r2SCAN+rVV10 predicts that a neutral H interstitial in CaLa2Bi9 (space group P4/mmm) (24-atom cell, from the pure elements) has a formation energy E_f of 1.0 eV. r²SCAN predicts that Hf substituting for Nb in CsNbCl6 (space group R-3m) (1 in 4) has a cell length a of 6.925 angstrom, a lattice parameter c of 18.88 angstrom, an average bond length at the dopant site (6 nearest neighbors) of 2.446 angstrom and a ΔV/V (per-atom volumes) of 0.111 %. DFT-LDA gives Rh_Pd in L12 Pd3Fe (space group Pm-3m, No. 221) (1 out of 24) (remark: doubtful) a net spin magnetic moment per cell of 33.05 μB. GGA-PBEsol gives neutral Va_Si (next to 4 Ge) in Sn2Si4CGe5 (space group R3, No. 146) (24-site supercell) a mean density of states in a window of roughly ±0.4 eV centred on EF of 0.254 states/eV per atom. OFR2 gives Ge_Al in TaAlC2 (space group P3m1, No. 156) (1 out of 9) (remark: doubtful: it includes the strain energy of another functional's geometry) a substitution energy E_sub of 2.0 eV. r²SCAN gives the (110) surface plane of InRu2Ta (space group P4/mmm, No. 123) (film thickness 4.5 Å) a surface energy γ of 2.1 J m-2. DFT-LDA gives VMo2TaS8 (space group Pmm2) a mean density of states in a window of roughly ±0.4 eV centred on EF of 0.532 states/eV per atom. PBE0 gives neutral Va_Sb in NiBa3Sb2O9 (space group P-3m1, No. 164) (30-site supercell) (remark: doubtful: the moment doesn't fit the electron count, so bands are partly filled on this k-mesh) a calculated maximum gap around the Fermi energy of 1.077 eV, a calculated E_LUMO − E_HOMO of 0.000 eV, a net spin magnetic moment per cell of 4.556 μB and a largest local magnetic moment (spin contribution) of 1.706 μB. GGA-PBEsol gives the (110) surface plane of AlAu6Pd2 (space group C2/m, No. 12) (film thickness 5.8 Å) a work function φ of 4.9 eV. HISS predicts that a film, in (100) orientation, of Cu2YSi2 (~8 Å thick, outermost Cu replaced by Ag) has a work function φ of 4.4 eV. DFT-LDA predicts that the (110) surface plane of Sn3Pb3SeTe5 (space group P2/m, No. 10) (film thickness 7.7 Å) (remark: doubtful: it includes the strain energy of another functional's geometry) has a surface energy γ of 0.5 J m-2. HSE gives the (0001) surface plane of tin ditelluride (SnTe2) (space group P-3m1, No. 164) (film thickness 11.4 Å) (remark: doubtful: it includes the strain energy of another functional's geometry) a surface energy γ of 0.0 J m-2. HISS gives Cr3W5N8 (space group P3m1, No. 156) a largest local magnetic moment (spin contribution) of 2.119 μB. GGA-PBEsol predicts that Ni3Co4 (space group Immm, No. 71) has a mean density of states in a window of roughly ±0.2 eV centred on EF of 1.056 states/eV per atom, a DOS spin polarization near EF of -71.15 % and a largest local magnetic moment (spin contribution) of 1.705 μB. r²SCAN gives neutral Na_Ba in Na3Ba3PBi2 (space group P31m, No. 157) (27-atom supercell, elemental reference states) a formation energy E_f of 2.0 eV. rev-vdW-DF2 predicts that tungsten disulphide (WS2) (space group R-3m, No. 166) has a mean density of states in a window of roughly ±0.4 eV centred on EF of 0.401 states/eV per atom.